ZrCo₂Si₂ (zirconium cobalt silicide) (I4/mmm, #139), orientation-averaged, single crystal, diffuse surface scattering (p = 0) by RPBE + a Boltzmann size-effect model (remark: not checked against measurements; its bulk resistivity comes from a calculation that missed its lab check) => thin-film resistivity at 295 K (5 nm thick) 29.5 μΩ cm, thin-film resistivity at 295 K (10 nm thick) 22.6 μΩ cm, thin-film resistivity at 295 K (20 nm thick) 18.9 μΩ cm, thin-film resistivity at 295 K (50 nm thick) 16.7 μΩ cm
gas-phase dissociative ionization e⁻ + GeH3(NEtMe) → GeH2(NEtMe)⁺ + H + 2 e⁻ by B2GP-PLYP-D3(BJ)//ωB97X-D3(BJ) (remark: not checked against measurements) => thermochemical threshold energy at 0 K 9.57 eV
diamond (carbon), F_C center, charge +2, spin 1/2, about C3v symmetry, nucleus: C with 4 C at 1.47 to 1.57 Å, 1.47 Å from the atom with the most spin, mean of 3 alike by PBEsol on HSE06 geometries => isotropic ¹³C hyperfine coupling a -6.97 MHz, axial ¹³C hyperfine coupling b (A∥ = a + 2b) 1.19 MHz, net spin on the atom (in its Voronoi cell) 0.004 electrons
amorphous indium gallium zinc oxide with an atomic ratio of In:Ga:Zn = 2:1:1, O atom (neighbours Zn at 1.90 Å (which has 3 O), In at 2.10 Å (4 O), Ga at 2.16 Å (4 O), In at 2.37 Å (6 O); 2.61 Å from the defect) at an O vacancy (charge +1; the missing O was bonded to 1 In, 1 Ga and 1 Zn; nearest metals Ga at 1.8 Å, In at 2.3 Å, Zn at 2.6 Å, Ga at 3.4 Å and Zn at 3.5 Å) by HSE06 on r²SCAN geometries (remark: a learned potential made the glass; it may ionize in a larger cell; this form is never the stable one in HSE06) => net s spin on the atom (in its PAW sphere) 0.015 electrons, net p spin on the atom (in its PAW sphere) 0.080 electrons
baddeleyite-type hafnium(IV) oxide, In_Hf center, charge +1, spin 1, about C1 symmetry, nucleus: O with 3 Hf at 2.04 to 2.16 Å, 2.65 Å from the atom with the most spin by HSE (remark: a lower, rearranged state exists) => isotropic ¹⁷O hyperfine coupling a -6.96 MHz, axial ¹⁷O hyperfine coupling b (A∥ = a + 2b) -7.34 MHz, quadrupole coupling eQVzz/h of ¹⁷O -1.61 MHz, field-gradient asymmetry η 0.55, net spin on the atom (in its Voronoi cell) 0.085 electrons, net s spin on the atom (in its PAW sphere) 0.002 electrons
chlorine interstitial defect in amorphous In-Ga-Zn oxide of metal composition In:Ga:Zn = 5:1:6, site that at charge -1 holds Cl as chloride bridging three Zn cations at 2.33, 2.47 and 2.65 Å, Fermi energy at the conduction band bottom, half of one Cl₂ molecule as reference by HISS (remark: a learned potential made the glass; not checked against measurements; one site in one model) => formation energy (charge -1) -0.76 eV
β-Si3N4(0001) with 6.0 NH2 and 6.0 NH per nm², Br atom (bonded to Br, and to N of the surface; accepting an H bond from N) of intact adsorbed Br2, coverage 0.67 per nm² by r²SCAN+rVV10 => bond length Br-Br 2.48 Å, bond length Br-N (to the surface) 2.31 Å, hydrogen-bond length from H to its acceptor (accepted from N) 2.52 Å, height above the adsorbate-free surface's top heavy atom 1.3 Å
aqueous-phase oxidation of SiH₂(OH)-Si(SiH₃)₃ (a model cluster for silicon) by HO₂⁻ at the Si-Si bond, 3 more waters included explicitly, 1 mol dm⁻³ etchant, oxidation proceeds stepwise by ωB97M-V/SMD//B3LYP-D4 (remark: this method missed its lab check) => electronic energy of the reactant complex relative to the separated reactants -74.6 kJ/mol, electronic energy of the first transition state relative to the separated reactants (Si-O forms) -46.1 kJ/mol, electronic energy of the intermediate relative to the separated reactants (adduct) -77.5 kJ/mol, electronic energy of the second transition state relative to the separated reactants (Si-O forms, Si-Si breaks and O-O breaks) -57.3 kJ/mol, electronic energy of the product complex relative to the separated reactants -574.6 kJ/mol
clean, distorted cubic TaN(100) surface, intact adsorbed PH3, coverage = 0.65/nm2 by r²SCAN on r²SCAN+rVV10 geometries (remark: the thin slab distorts; the surface is metastable, as it has a lower form) => work function with the adsorbate 2.92 eV
amorphous InGaZnO4, Ga atom (bonded to 4 O; 3.93 Å from the defect) at an O vacancy holding one H (charge -1; as H on metal; the missing O was bonded to 2 Ga and 2 Zn; nearest metals Zn at 2.0 Å, Ga at 2.0 Å, Zn at 2.0 Å, Ga at 2.4 Å and Zn at 3.3 Å) by HSE06 on r²SCAN geometries (remark: such values missed their lab check; a learned potential made the glass; metals trap two of the electrons, and in HSE06 such forms are almost never as stable as charge +1; the sign means little, as η is near 1) => quadrupole coupling C_Q of ⁷¹Ga 14.4 MHz
amorphous In-Ga-Zn oxide (In:Ga:Zn = 1:2:1), O atom (bonded to 2 In and 1 Ga at 1.82 to 2.10 Å), defect-free, quenched sample 2 by r²SCAN with semicore states (remark: such values missed their lab check; a learned potential made the glass) => quadrupole coupling C_Q of ¹⁷O 5.42 MHz
α-aluminum(III) oxide, Liᵢ center, q = +1, without phonon-carrier scattering, orientational average by r²SCAN + T-matrix and Boltzmann transport (remark: this method missed its lab check on dopants that give free carriers; the defect's scattering is probably a little low) => lattice thermal conductivity at 300 K (1e17 defects/cm³) 39.5 W/(m K), lattice thermal conductivity at 300 K (1e18 defects/cm³) 39.5 W/(m K), lattice thermal conductivity at 300 K (1e19 defects/cm³) 39.1 W/(m K), lattice thermal conductivity at 300 K (1e20 defects/cm³) 36.4 W/(m K), lattice thermal conductivity at 300 K (1e21 defects/cm³) 27.0 W/(m K)
cobalt disilicide (CoSi₂) (Fm-3m, #225), freestanding 0.71 nm (100) film, 5 atomic layers, Si-terminated on both sides, ordered Cl adlayer of 7.1 atoms/nm² on the top surface, T = 300 K, transport along [001] by r²SCAN (remark: not checked against measurements) => ballistic conductance per width 6.80 G₀/nm, ballistic conductance per cross-sectional area 0.744 ×10¹⁵ S/m², ratio to the bulk's ballistic conductance per area 0.939, ratio to the bulk's conductivity (at the same constant relaxation time) 0.673, ratio to the clean film's ballistic conductance (along the same crystal direction) 0.846
surface decomposition of SiClF₃* to SiF₃* + Cl* on the Si termination of TiSi₂(111) in the C54 phase by RPBE//rev-vdW-DF2 (remark: not checked against measurements) => reaction energy (each species adsorbed separately) -0.12 eV
one added water molecule (whole or as two hydroxyls) in amorphous In-Zn oxide (In:Zn = 1:3), at a site beside a void where it rests at charge 0 as two hydroxyls, with O bonded to Zn at 2.00 Å, Zn at 2.02 Å, Zn at 2.04 Å, and O bonded to In at 2.16 Å, Zn at 2.21 Å, Zn at 2.26 Å, Fermi level at the conduction band minimum, against water vapour by HSE (remark: a learned potential made the glass; not checked against measurements, and a related check on crystals missed; without dispersion; one site in one model) => formation energy (charge 0) -0.76 eV
otherwise adsorbate-free Si(001)-(2×1) capped by one monolayer of Ge, reaction BH2* → BH* + H* (decomposition of an adsorbed fragment; the group's H moves to a surface Ge atom that is three or more bonds from its site, and its B atom bonds to a surface Ge atom that is bonded to its site) at the two atoms of one dimer (Ge-BH2 and Ge-H), surface supercell of 2.36 nm² by r²SCAN+rVV10 (remark: the surface rearranged as it relaxed) => length of the new H-Ge bond in the product 1.54 Å, length of the new B-Ge bond in the product 2.03 Å
2H-WS2 (P63/mmc), Sn on W's site by r²SCAN+rVV10 (remark: this charge state isn't settled) => Bader charge of the Sn atom (defect charge 0) 1.61 e
disilicon dinitride oxide (Si₂N₂O) (Cmc2₁, #36), F_O–v_Si, net charge -3 e by r²SCAN => Bader charge of Si (mean over 2 atoms 3.3 Å from the defect's centre) 3.11 e, Bader charge of N (one atom 3.3 Å from the defect's centre) -2.31 e, Bader charge of Si (one atom 3.4 Å from the defect's centre) 3.11 e, Bader charge of N (one atom 3.5 Å from the defect's centre) -2.31 e, Bader charge of Si (one atom 3.6 Å from the defect's centre) 3.10 e, Bader charge of Si (one atom 3.7 Å from the defect's centre) 3.12 e
O⁺ elimination from WO₂I₂⁺ in vacuum to yield WOI₂ by ωB97M-V//ωB97X-D3(BJ) (remark: not checked against measurements) => dissociation energy at 0 K 10.39 eV
dissociation of an isolated MgClBr molecule into MgBr and Cl⁻ upon capture of a free electron by B2GP-PLYP-D3(BJ)//ωB97X-D3(BJ) (remark: not checked against measurements) => thermochemical threshold energy at 0 K 1.11 eV
Cl₂/W(110), clean surface, coverage 0.88 per nm², reacted: split into 2 × Cl (on W), 1 Cl-Cl bond opened by r²SCAN+rVV10 => nonlocal dispersion term of the adsorption energy -0.37 eV
adsorbed SiCl₄ on the Ni-terminated (100) surface of δ-Ni₂Si (axis convention b < a < c) by r²SCAN+rVV10//rev-vdW-DF2 (remark: the same calculation in rev-vdW-DF2 missed its lab check on binding energies) => harmonic free energy of adsorption at 10 Pa (200 °C) 0.09 eV, harmonic free energy of adsorption at 10 Pa (300 °C) 0.33 eV, harmonic free energy of adsorption at 10 Pa (400 °C) 0.57 eV
gaseous Ru(CO)(CNMe)⁺, doublet, cation of: carbonyl(methyl isocyanide)ruthenium by PBE0-D3(BJ)//ωB97X-D3(BJ) => electronic energy of the quartet relative to the doublet 0.26 eV
dissociative ionization of gaseous AlOBr into AlO + Br⁺ + 2 e⁻ by electron impact by PBE0-D3(BJ)//ωB97X-D3(BJ) (remark: not checked against measurements) => thermochemical threshold energy at 0 K 15.39 eV
bare Ru(0001) versus β-Si3N4(0001) with 6.0 OH and 6.0 NH per nm², initial uptake of tricarbonyl(trimethylenemethane)ruthenium with no inhibitor, precursor at 10 Pa by transition-state theory on r²SCAN+rVV10 (no better than guessing on published processes) (remark: this method missed its lab check on sticking probabilities; first steps on ideal surfaces, not a film's selectivity; the slab has a lower form; this approach missed its lab check on selectivity; uptake on Ru(0001) may be too high; uptake on hydroxylated Si3N4 may be too low) => log10 of the uptake rate on Ru(0001) over that on hydroxylated Si3N4 (150 °C) 14.7, log10 of the uptake rate on Ru(0001) over that on hydroxylated Si3N4 (250 °C) 13.7
Pca2₁ ZrO₂ with 6.25% In on cation sites, compensated by vacancies on 1.56% of O sites, (111) layer strained biaxially by 0%, random alloy modelled by a single Zr₃₀In₂O₆₃ SQS, no domain walls, long axis as 1 and polarization direction as 3, fluorite taken as the nonpolar reference by r²SCAN (remark: not checked against measurements) => piezoelectric constant e33 -1.27 C/m², piezoelectric constant e31 -1.74 C/m², piezoelectric constant e32 -1.63 C/m², piezoelectric constant e15 -0.21 C/m², piezoelectric constant e24 0.69 C/m²
the gas-phase silylation Ir(acac)(cod) + SiH4 → Ir(SiH3)(cod) + Hacac, Hacac: acetylacetone (enol), acac: acetylacetonate, cod: 1,5-cyclooctadiene by ωB97X-D3(BJ) => reaction entropy at 298 K and 1 bar 66.0 J/(mol K), zero-point contribution to the reaction enthalpy 4.6 kJ/mol
silicon–palladium neutral-atom pair in isolation, head-on approach along the lowest potential curve found, at the stated c.m. energy by scalar-relativistic LDA (remark: not checked against measurements) => distance of closest approach (at 1 eV) 1.575 Å, distance of closest approach (at 3 eV) 1.522 Å, distance of closest approach (at 10 eV) 1.397 Å, distance of closest approach (at 30 eV) 1.221 Å, distance of closest approach (at 100 eV) 0.991 Å, distance of closest approach (at 300 eV) 0.768 Å
beryllium–hafnium neutral-atom pair in isolation, head-on approach along the lowest potential curve found, at the stated c.m. energy by scalar-relativistic LDA (remark: not checked against measurements) => distance of closest approach (at 300 eV) 0.572 Å, distance of closest approach (at 1000 eV) 0.3825 Å, distance of closest approach (at 3000 eV) 0.2451 Å
gaseous GeMe2(CF3), name: dimethyl(trifluoromethyl)germanium by PBE0-D3(BJ)//ωB97X-D3(BJ) (remark: not checked against measurements) => vertical ionization energy 8.28 eV, adiabatic ionization energy 7.20 eV, vertical electron affinity 1.16 eV, adiabatic electron affinity 1.92 eV, anion vertical detachment energy 2.53 eV
amorphous In-Ga-Zn oxide (In:Ga:Zn = 1:3:2), O atom (bonded to 2 Ga and 2 Zn at 1.91 to 2.01 Å), defect-free, quenched sample 3 by HSE06 on r²SCAN geometries (remark: such values missed their lab check; a learned potential made the glass) => quadrupole coupling C_Q of ¹⁷O -2.48 MHz
filled skutterudite LaFe₄P₁₂, r²SCAN geometry by r²SCAN with spin–orbit coupling => mean Fermi velocity 1.98 ×10⁵ m/s